* β-Ga2O3 in C2/m, Sn on Ga's site, octahedral Ga site, charge +1, no free-carrier scattering, 1e20 defects/cm³: HSE06 (partly with r²SCAN force constants) + T-matrix and Boltzmann transport (remark: the same calculation in r2SCAN missed its lab check on dopants that give free carriers) mean phonon-defect scattering rate from the mass change alone (1.5 THz) 0.25 ns⁻¹, mean phonon-defect scattering rate from the mass change alone (2 THz) 1.1 ns⁻¹, mean phonon-defect scattering rate from the mass change alone (3 THz) 12 ns⁻¹, mean phonon-defect scattering rate from the mass change alone (4 THz) 29 ns⁻¹, mean phonon-defect scattering rate from the mass change alone (6 THz) 15 ns⁻¹
* gaseous Rh(C15H21Si) (C15H21Si has SMILES CC1=C(C)C(C[Si](C)(C)c2ccc[cH-]2)=C1C), from the crystal with space group P-1, 4 formula units per primitive cell, hypothetical packing copied from the Co analogue: rev-vdW-DF2 dipole moment 1.62 D, mean Rh-C bond length 2.179 Å
* gas-phase dissociative electron attachment e⁻ + Co(acac) → Co + acac⁻, acac: acetylacetonato: ωB97M-V//ωB97X-D3(BJ) (remark: not checked against measurements) thermochemical threshold energy at 0 K 1.18 eV
* Lu on the Al site at the 180° domain boundary on the (21-30) plane in wurtzite AlN, IDB* wall with one kink per 2.5 unit cells, moving by kink propagation, q = 0, wall area per defect 82 Å²: r²SCAN on r²SCAN+rVV10 geometries (remark: not checked against measurements) binding energy to the wall (positive if they attract) 0.041 eV, size of its energy difference between the two domains 0.000 eV
* amorphous Ga-Zn oxide (Ga:Zn = 1:1), Zn atom (neighbours O at 1.92, 1.94 and 2.14 Å; H at 1.68 Å; nearest metal Zn at 3.05 Å; 1.68 Å from the defect) at an O vacancy holding one H (charge +1; as H on metal; the missing O was bonded to 2 Ga and 2 Zn; nearest metals Zn at 1.8 Å, Zn at 2.0 Å, Ga at 2.5 Å, Zn at 3.0 Å and Ga at 3.0 Å): LAK ΔSCF on r²SCAN geometries (remark: not checked against measurements; a learned potential made the glass; without the cell's charged background, about 0.2 eV higher per unit of positive charge) core-level Zn 2p binding-energy shift (relative to its element's mean in the defect-free film) 0.01 eV
* chlorine-terminated silicon (111) surface with one Cl on each topmost atom, recoil ejection of SiCl from the surface, kick 25° from the outward normal at a random open azimuth to the group SiCl as a whole, which has 3 Si-Si bonds to the surface and whose Si lies 2.06 Å below the highest atom, 1.15 nm² cell at 0 K, one trajectory after a recoil of 9.819 eV: r²SCAN molecular dynamics kinetic energy of the SiCl along the normal (at 115.02 fs) 1.29 eV, kinetic energy of the SiCl along the normal (at 142.56 fs) 0.82 eV, kinetic energy of the SiCl along the normal (at 176.41 fs) 0.59 eV, kinetic energy of the SiCl along the normal (at 214.72 fs) 0.58 eV
* zinc-blende Si0.5Ge0.5, Cr substituting for Si, ordered alloy, total magnetic moment 2 μB for q = 0 and 3 μB for q = -1: DD-r²SCAN (remark: may be a broken-symmetry spin state; such values missed their lab check) emission width at 0 K (electron capture at charge 0) 0.08 eV, emission width at 0 K (hole capture at charge -1) 0.10 eV
* surface reaction Ir(cyclo[CCH2CH2CHCHCH2CH2CH])_ads → Ir_ads + cyclo[CCH2CH2CHCHCH2CH2CH]_ads on Ir(111): r²SCAN+rVV10//rev-vdW-DF2 (remark: the same calculation in rev-vdW-DF2 missed its lab check; the barrier may be too low, as DFT didn't follow the whole path; a much lower path may exist; DFT didn't follow the whole path) activation barrier from the adsorbed reactant 1.95 eV
* perovskite BaZrO3, (110) film at +2% biaxial strain, space group Ibam, pseudocubic axes a ≤ b: PBEsol on r²SCAN+rVV10 geometries (remark: not checked against measurements) mean Born effective charge of O along a -2.97 e, mean Born effective charge of O along b -2.97 e, mean Born effective charge of O along c -2.91 e
* gas-phase ion-pair formation e⁻ + Mo(cod)(CO)3 → Mo(CO)3⁻ + cod⁺ + e⁻, cod: 1,5-cyclooctadiene: PBE0-D3(BJ)//ωB97X-D3(BJ) (remark: not checked against measurements) thermochemical threshold energy at 0 K 9.41 eV
* rearranged form of bare β-Si3N4(0001), after replacing 2 N by 3 O at 2.7 places per nm², 1.50 nm² surface cell: HSE06//r²SCAN+rVV10 (remark: a rebuilt layer, which a real surface needn't reach) highest occupied level of the slab's upper half (relative to vacuum) -7.09 eV, lowest unoccupied level of the slab's upper half (relative to vacuum) -2.42 eV
* O(2×2)/Ru(0001) surface with hcp-site O at 1/4 ML coverage, Sn atom (bonded to O of the surface) of reacted SnCl4 (split into Cl3Sn (on O and Ru) and Cl (on Ru)), adsorption density 0.99 nm⁻²: r²SCAN ΔSCF on r²SCAN+rVV10 geometries (remark: its lab check passed, but had no case like this; its calibration, in a metal, may not carry over; other products may be lower) core-level Sn 3d5/2 binding energy (from the Fermi level, calibrated to one measured line) 486.64 eV
* unsupported 7-cation-layer (010) slab cleaved from ferroelectric o-ZrO2 (Pca21), polar axis [001], no adsorbates: r²SCAN+rVV10 (remark: not checked against measurements) effective coordination number in cation layer 7 (counted from the face with the higher vacuum level) 5.4
* (101) surface of α-cristobalite SiO2 with a single-silanol density of 4.9 nm⁻², etch step (*O)TiF3 + HF(g) → *OH + TiF4(g) (HF breaking the last Ti-O back bond; once the site has reacted with 2 HF; Ti in place of the reacting Si atom; the site also has a dative bond to *OH), 1.63 nm² surface cell: HSE06-D3(BJ)//r²SCAN+rVV10 (remark: not checked against measurements) adsorption energy before reaction (negative if bound) -0.53 eV, reaction energy (from the separated reactants to the separated products) 0.44 eV, reaction energy (from the separated reactants to the separated products, at the best site found) 0.29 eV, reaction energy (from the separated reactants to the adsorbed products, before desorption) -0.12 eV
* amorphous mixed oxide of indium, gallium and zinc in the atomic proportions 2:1:2, Zn atom (bonded to 4 O at 1.93 to 2.08 Å), no defects, quench #3: HSE06 on r²SCAN geometries (remark: such values missed their lab check; a learned potential made the glass; the sign means little, as η is near 1) quadrupole coupling C_Q of ⁶⁷Zn -26.9 MHz
* transition state of the gas-phase reaction Ru(cymene) + Si(OH)4 → RuH(OSi(OH)3)(cymene), triplet path; second reactant: a molecular model of a silanol, in a model with no Si-H; surface modeled: silica; cymene: p-cymene: ωB97X-D3(BJ) (remark: another of the model's groups binds in the highest saddle, which may lie too low) magnitude of the imaginary frequency 1251 cm-1, total Hirshfeld charge on the first reactant's atoms 0.23 e, net spin population on the first reactant's atoms 1.82
* Ag in Fm-3m, Au on Ag's site at the intrinsic stacking fault on (111), relative to its site in the bulk: RPBE on rescaled r²SCAN geometries (VASP) (remark: not checked against measurements) site energy (1.2 Å from the fault's middle, in hexagonal stacking) 0.003 eV, site energy (3.6 Å from the fault's middle, in cubic stacking) 0.001 eV, site energy (5.9 Å from the fault's middle, in cubic stacking) 0.000 eV
* [Hf(C3H6NO2)(OH)3(H2O)] species in an aqueous medium, distorted octahedral, singlet, ligand bound by 1 amine N and 1 carboxyl O; ligand, in any protonation state: L-alaninate: ωB97M-V/SMD//B3LYP-D4 with no outer waters HOMO energy -10.208 eV, LUMO energy (may be a diffuse state) 0.664 eV, continuum solvation energy -181.2 kJ/mol, dipole moment 13.12 D
* bare (0001) face of alpha-phase Al2O3, etch step *Al + *OH + HF(g) → *Al-F + H2O(g) (HF turning OH into H2O; once the site has reacted with 1 HF), 1.37 nm² surface cell: rev-vdW-DF2//r²SCAN+rVV10 (remark: not checked against measurements) adsorption energy before reaction (negative if bound) -0.68 eV, reaction energy (from the separated reactants to the separated products, at the best site found) -0.19 eV
* bare NiSi(010) slab (Miller indices referred to the Pnma cell with b shortest), etch step CHF3(g) → CHF2 (on 1 Si) + F (on 1 Si) (CHF3 breaking its C-F bond), 1.13 nm² surface cell: r²SCAN+rVV10 (remark: the surface is metastable, as it has a lower form) zero-point correction to the adsorption energy before reaction 0.01 eV, zero-point correction to the reaction energy (from the separated reactants to the product) -0.02 eV
* Sc(CH3NCH2)(N(CH3)2)2 adsorbed on Sc/Si-terminated ScSi(010) (axes c < a < b): rev-vdW-DF2 (remark: the program warned about an electronic state) longest C-N bond length within the adsorbate 1.47 Å
* Ru–Pd pair (neutral atoms, isolated), lowest-energy state found, μ > 0 for Pd(δ+) polarity: scalar-relativistic r²SCAN dipole moment (0.8 Å apart) -2.02 D, dipole moment (0.9 Å apart) -2.21 D, dipole moment (1 Å apart) -2.33 D, dipole moment (1.1 Å apart) -0.84 D, dipole moment (1.2 Å apart) -1.03 D, dipole moment (1.3 Å apart) -0.92 D
* SiH2I2 adsorbed on fluorinated wurtzite ZnO(10-10), with 11.9 F per nm², coverage 0.75 per nm², reacted: split into SiH2FI (with F from the surface, unbound) and I (on Zn), 1 I-Si bond opened: rev-vdW-DF2//r²SCAN+rVV10 (remark: not checked against measurements; the surface is metastable, as it has a lower form; other products may be lower) reactive adsorption energy from the gas (negative if exothermic) -1.73 eV
* amorphous mixed oxide of indium, gallium and zinc in the atomic proportions 5:1:6, Ga atom (neighbours O at 1.86, 1.87 and 1.88 Å; nearest metal Zn at 2.79 Å; 1.86 Å from the defect) with the most spin in its sphere at an O vacancy (charge +1; the missing O was bonded to 1 In, 1 Ga and 1 Zn; nearest metals Zn at 1.7 Å, Ga at 1.9 Å, In at 2.7 Å, Zn at 3.3 Å and Zn at 3.3 Å): LAK on r²SCAN geometries (remark: a learned potential made the glass; it may ionize in a larger cell; this form is never the stable one in HSE06) net s spin on the atom (in its PAW sphere) 0.081 electrons, net p spin on the atom (in its PAW sphere) 0.088 electrons, net d spin on the atom (in its PAW sphere) 0.007 electrons
* reaction Ni(EtCp)2(g) + 6 Al(CH3)2Cl(g) → NiAl3(s) + 3 Al(CH3)Cl2(g) + 23/7 cyclo[C(CHCH3)CHCHCHCH](g) + 131/14 H2(g): ωB97M(2) with measured sublimation enthalpies and rev-vdW-DF2's formation energy of the solid (remark: the same calculation in ωB97M-V missed its lab check) reaction enthalpy at 298 K 6.04 eV
* gaseous Mg(CF3)2⁺, doublet, rearranged, cation of: bis(trifluoromethyl)magnesium: ωB97X-D3(BJ) shortest Mg-C distance 2.115 Å
* bare r-SnO2(110) (r = rutile), top Sn atom (originally bonded to 5 O) carrying 2 tfac (the surface has 2 H on its O atoms; tfac = trifluoroacetylacetonate), 1.29 nm² surface cell: r²SCAN+rVV10 (remark: a state may be metastable; crowded by its periodic images; sensitive to the slab's thickness) Bader charge of the Sn atom 2.62 e, total Bader charge of the ligands -1.43 e, outward displacement of the Sn atom 0.90 Å, length of the Sn atom's shortest bond to the surface 2.05 Å, number of the Sn atom's remaining bonds to the surface 4
* fluorinated monoclinic ZrO2(-111) surface at a F coverage of 18.0 nm⁻², reaction ZrCl2* + F* + SiCl4(g) → ZrCl3* + SiFCl3(g) at a top Zr atom (originally bonded to already come out onto the surface, 6.4 Å from its site, and has 6 F), reconstructed surface, 1.33 nm² cell: r²SCAN+rVV10 (remark: not checked against measurements; the surface has many rebuilt forms, and lower ones may exist; the surface is metastable, as it has a lower form) reaction energy of the ligand's uptake -0.29 eV
* fluorinated monoclinic HfO2(-111) surface at a F coverage of 18.3 nm⁻², ligand transfer F* + GeCl4 → Cl* + GeFCl3, which hands Cl to a top Hf atom (originally bonded to 5 F and 3 O), 1.31 nm² surface cell: transition-state theory on r²SCAN+rVV10 (remark: this method missed its lab check on barriers; the products lie above the transition state; the starting site has a lower form; the surface is metastable, as it has a lower form) log10 of the rate of crossing the barrier in s⁻¹ (from the gas at 1 Torr, per free site, 150 °C) -7.3, log10 of the rate of crossing the barrier in s⁻¹ (from the gas at 1 Torr, per free site, 250 °C) -5.8, log10 of the rate of crossing the barrier in s⁻¹ (from the gas at 1 Torr, per free site, 350 °C) -4.8, log10 of the rate constant of crossing the barrier in s⁻¹ (from the adsorbed state, 150 °C) -1.3, log10 of the rate constant of crossing the barrier in s⁻¹ (from the adsorbed state, 250 °C) 1.1, log10 of the rate constant of crossing the barrier in s⁻¹ (from the adsorbed state, 350 °C) 2.7
* oxygen atom transfer from adsorbed MoO((CH3)3CN) to the Mo(321) surface leaving adsorbed Mo((CH3)3CN): harmonic transition-state theory on optB88-vdW//rev-vdW-DF2 (remark: the same calculation in rev-vdW-DF2 missed its lab check on barriers) log10 of the forward rate constant in s⁻¹ (200 °C) 3.7, log10 of the forward rate constant in s⁻¹ (300 °C) 5.4, log10 of the forward rate constant in s⁻¹ (400 °C) 6.6, log10 of the backward rate constant in s⁻¹ (300 °C, per site at unit coverages) 6.0
* O DB with three Hf back bonds near the amorphous HfO2/monolayer WS2 interface, 1.4 Å into the amorphous HfO2 from interface 2, total charge 0, reaction: O-H + H′2 → O-H′ + HH′: HISS (remark: one path at one site in one model; not checked against measurements) forward barrier 1.12 eV, reverse barrier 1.12 eV, reaction energy (final less initial state) 0.00 eV
* B20 rhenium monosilicide, r2SCAN-optimized geometry: DFT-PBEsol ballistic conductance per area (across the (001) plane) 0.584 ×10¹⁵ S/m², ballistic conductance per area (across the (110) plane) 0.560 ×10¹⁵ S/m², ballistic conductance per area (across the (111) plane) 0.575 ×10¹⁵ S/m²